Simulation summary

ordered Si₀.₅Sn₀.₅ in P6₃mc, No. 186, under an applied pressure of 4 GPa by DFT-PBEsol -> change in volume -5.523 %
AlAsGa₃N₃ in P3m1, No. 156 by DFT-r2SCAN -> lattice constant a 3.351 Å, lattice constant c 11.24 Å, density 5.362 g/cm³, mean distance to the nearest neighbour 1.987 Å
MgHgZn2Te4 in P3m1, -1% biaxial strain in the (0001) plane by PBE0 -> lowest optical phonon at the zone centre (negative if imaginary) 25.72 cm⁻¹
Mg₂Si in Fm3̄m, No. 225, uniaxial ε_[001] = -3.6%, ε_⊥ = 0 by DFT-r2SCAN -> calculated band gap 0.18 eV; vs experiment: unstrained Mg2Si (antifluorite, Fm-3m): band gap 0.77 eV (0 K)